DFT results

wurtzite aluminum nitride, carbon atom occupying a nitrogen lattice site next to a hafnium atom occupying an aluminum lattice site, charge +1, spin 1/2, about C3v symmetry, nucleus: Al with 4 N at 1.88 to 1.95 Å, 7.05 Å from the atom with the most spin | PBEsol on HSE06 geometries (remark: the isotropic part lacks core polarization) | a_iso(²⁷Al) 0.41 MHz | ²⁷Al anisotropic hyperfine constant b (A∥ = a + 2b) 0.36 MHz